{"compound": "bare Si(001)-2×1", "system": "band of the bend of SiH bonded to B, two Si and Sn (2 modes per cell) at the reacting site after the step BH3(g) → BH2* + H* (at the two atoms of one dimer (bare Si and bare Sn)), A_cell = 2.4 nm²", "method": "PBEsol", "remark": "the product may have lower forms", "mean harmonic wavenumber weighted by IR intensity [cm^-1]": 583}
{"compound": "amorphous indium gallium zinc oxide with an atomic ratio of In:Ga:Zn = 2:1:1", "system": "H atom (of a hydroxyl; nearest O at 0.981 and 2.10 Å; its O has Zn at 2.04 Å (which has 4 O), In at 2.19 Å (5 O), In at 2.48 Å (6 O)) at interstitial H (charge -1; as a hydroxyl; nearest metals Zn at 2.6 Å, In at 2.7 Å, In at 3.0 Å, In at 3.1 Å and In at 3.1 Å)", "method": "LAK on r2SCAN geometries", "remark": "such values missed their lab check, which had only other elements; a learned potential made the glass; metals trap two of the electrons, and in HSE06 such forms are almost never as stable as charge +1; includes a lasting rearrangement of the glass", "C_Q(²H) [MHz]": 0.249, "asymmetry η_Q of the quadrupole coupling tensor": 0.06}
{"compound": "amorphous indium gallium zinc oxide with an atomic ratio of In:Ga:Zn = 4:1:1", "system": "O atom (bonded to 2 In and 1 Ga; 2.38 Å from the defect) at interstitial H (charge -1; as a hydroxyl; nearest metals In at 2.6 Å, In at 2.7 Å, In at 2.7 Å, In at 2.7 Å and In at 2.7 Å)", "method": "LAK on r2SCAN geometries", "remark": "such values missed their lab check; a learned potential made the glass; the structure isn't a minimum in HSE06; it may ionize in a larger cell; metals trap two of the electrons, and in HSE06 such forms are almost never as stable as charge +1", "¹⁷O NMR quadrupolar coupling parameter C_Q [MHz]": 4.42}
{"compound": "Nb substituting for one Ni atom 5.2 Å beneath the (100) surface of ferromagnetic Ni", "method": "r2SCAN+rVV10 on rescaled rev-vdW-DF2 geometries", "remark": "the same calculation in rev-vdW-DF2 missed its lab check on pure metals", "substitution energy of Nb for Ni relative to solid Nb and ferromagnetic bulk Ni [eV]": -0.36}
{"compound": "amorphous Ga-Zn-O with Ga:Zn = 1:1", "system": "Zn atom (bonded to 4 O; 2.37 Å from the defect) at interstitial H (charge +1; as a hydroxyl; nearest metals Zn at 2.3 Å, Ga at 2.3 Å, Zn at 2.4 Å, Ga at 2.6 Å and Ga at 2.6 Å)", "method": "LAK on r2SCAN geometries", "remark": "such values missed their lab check; a learned potential made the glass", "⁶⁷Zn quadrupolar coupling constant C_Q [MHz]": 27.7}
{"compound": "CdTe (F-43m) at a substitutional As doping level of 4.5×10²⁰ cm⁻³ (Te-site dopant fraction x = 3.12%)", "system": "neutral dopant repeated periodically, cell clamped at the dopant-free r2SCAN+rVV10 lattice, SO coupling ignored", "method": "TASK on r2SCAN geometries", "remark": "not checked against measurements", "number of valence-band holes per acceptor": 1}
{"compound": "wurtzite gallium nitride", "system": "Mn_Ga–F_N, charge +1, spin 5/2, about Cs symmetry, nucleus: Ga with 4 N at 1.92 to 1.96 Å, 3.08 Å from the atom with the most spin, mean of 2 alike", "method": "HSE06", "remark": "the isotropic part lacks core polarization", "A_iso(⁶⁹Ga) [MHz]": 6.17, "b(⁶⁹Ga) (axial hf term, A∥ = a + 2b) [MHz]": 0.67}
{"compound": "amorphous indium gallium zinc oxide with an atomic ratio of In:Ga:Zn = 2:3:1", "system": "O atom (neighbours Ga at 1.99 Å (which has 5 O), Ga at 2.01 Å (6 O), In at 2.17 Å (5 O), In at 2.49 Å (6 O); 2.28 Å from the defect) at an O vacancy with one H 2.3 Å away (charge 0; as H on metal; the missing O was bonded to 2 In and 1 Ga; the metals nearest to the vacant site are Ga at 1.6 Å, In at 1.9 Å, In at 3.3 Å, In at 3.4 Å and Ga at 3.6 Å)", "method": "r2SCAN", "remark": "not checked against measurements; a learned potential made the glass; this form is never the stable one in HSE06", "¹⁷O Fermi contact term [MHz]": -53.3, "smallest-magnitude ¹⁷O A-tensor principal component [MHz]": -38.8, "intermediate-magnitude principal value of the ¹⁷O hyperfine tensor [MHz]": -39.1, "principal ¹⁷O hyperfine coupling constant of largest magnitude [MHz]": -81.9}
{"compound": "4H-silicon carbide", "system": "V_C–Si_C, C_h–C_k site pair, M(q = 0) = 0 μ_B, M(q = -1) = 1 μ_B", "method": "HSE06", "remark": "such barriers missed their lab check, and real ones can be far lower", "classical electron-capture energy barrier from the crossing of the configuration-coordinate curves, initial charge 0 [eV]": 0.01, "Marcus barrier height for electron trapping at the defect with charge 0 [eV]": 0.01, "E_b (Marcus), hole capture, q = -1 [eV]": 2.43}
{"compound": "amorphous indium gallium zinc oxide with an atomic ratio of In:Ga:Zn = 3:2:1", "system": "O atom (bonded to 3 In and 1 Zn; 3.19 Å from the defect) at an O vacancy holding one H (charge -1; as H on metal; the missing O was bonded to 1 In, 1 Ga and 1 Zn; nearest metals Zn at 1.9 Å, Ga at 1.9 Å, In at 2.2 Å, Ga at 3.2 Å and In at 3.7 Å)", "method": "r2SCAN", "remark": "not checked against measurements; a learned potential made the glass; metals trap two of the electrons, and in HSE06 such forms are almost never as stable as charge +1; without the cell's charged background, about 0.2 eV higher per unit of positive charge; with the core hole its sign may differ", "O 1s BE shift (initial state only) vs. mean O BE of the defect-free film [eV]": 0.26, "initial-state contribution to the O 1s binding energy shift, referenced to the same atom with no defect present [eV]": -0.12}
{"compound": "(100) surface of Si0.5Ge0.5 with each dimer capped by OH at silicon and H at germanium, the groups alternating sides along the row", "system": "C atom (in C4F6; bonded to F and 2 C, and to Ge of the surface) of reacted hexafluorobutadiene (inserted into a surface Ge-Si bond), adsorbate coverage of 0.82 per nm²", "method": "r2SCAN on r2SCAN+rVV10 geometries", "remark": "one random arrangement of the alloy; other products may be lower", "ground-state q_Bader(C) [e]": 0.35, "atoms-in-molecules (AIM) charge on C with the core vacancy present and its charge counted [e]": -0.48, "number of electrons gained by the adsorbate on core-hole formation from Bader analysis, which overestimates the charge transfer": 0.50}
{"compound": "a-Zn2SiO4", "system": "reaction Zn-O + H2 → Zn-H + H-O of one molecule with one Zn-O bond, at a representative 2.07 Å Zn–O bond, with the attacked Zn coordinated by 5 O, and the leaving O by 1 Si and 3 Zn at 96°, 117° and 121° to that bond", "method": "transition-state theory on r2SCAN+rVV10", "remark": "not checked against measurements; a learned potential made the glass; the search is unsure in glasses with a metal; reducing the cations instead may be far more favourable; a higher saddle may lie on the way; no tunnelling or back reaction", "log10(k/s⁻¹) at 400 °C, with the molecule already next to the bond": 4.8, "base-10 logarithm of the per-bond reaction rate in s⁻¹ under equilibrium with the gas phase (p = 1 bar, T = 400 °C)": -8.2, "log10(k/s⁻¹) at 900 °C, with the molecule already next to the bond": 8.2, "base-10 logarithm of the per-bond reaction rate in s⁻¹ under equilibrium with the gas phase (p = 1 bar, T = 900 °C)": -1.9}
{"compound": "cubic zinc sulfide", "system": "V_S center, spin magnetic moments of 1 and 0 μB in charge states -1 and -2, respectively", "method": "DD-r2SCAN", "remark": "such barriers missed their lab check, and real ones can be far lower", "classical electron-capture energy barrier from the crossing of the configuration-coordinate curves, initial charge -1 [eV]": 0.00, "Marcus barrier height for electron trapping at the defect with charge -1 [eV]": 0.00}
{"compound": "conversion of surface-bound Mo((CH3)3CN)2Cl2 into Mo(CH3C(CH2)(CH3)N)((CH3)3CN)Cl2* and an adsorbed H atom on a (110) molybdenum surface with 6.8 coadsorbed Cl atoms per nm²", "system": "lateral cell area: 1.75 nm²", "method": "harmonic transition-state theory on optB88-vdW//rev-vdW-DF2", "remark": "the same calculation in rev-vdW-DF2 missed its lab check on clean surfaces' barriers; a ligand has nearly left the adsorbed molecule; may be too fast, as any rise to the separated fragments isn't counted", "decadic logarithm of the forward rate coefficient in s⁻¹ at 200 °C": 2.9, "decadic logarithm of the forward rate coefficient in s⁻¹ at 300 °C": 4.5, "decadic logarithm of the forward rate coefficient in s⁻¹ at 400 °C": 5.7}
{"compound": "OH-terminated α-cristobalite SiO2(101) with 4.9 single Si-OH groups per nm²", "system": "band of the symmetric N-C stretch of CH3 bonded to N (2 modes per cell) at the reacting site after the step O-H* + Mo(NMe2)4 → O-Mo(NMe2)3* + HNMe2, A_cell = 1.6 nm²", "method": "PBEsol", "remark": "not checked against measurements; the product may have lower forms; rough, from few k-points", "in-plane infrared intensity I_x + I_y per cell [km/mol]": 55}
{"compound": "gaseous PtOBr", "system": "name: bromooxoplatinum", "method": "G0W0@ωB97X-D3(BJ)//ωB97X-D3(BJ)", "remark": "not checked against measurements; a ground state's spin is unsure; spin-contaminated", "E_B of occupied level 19 (numbered from the HOMO, degenerate levels grouped) [eV]": 30.7}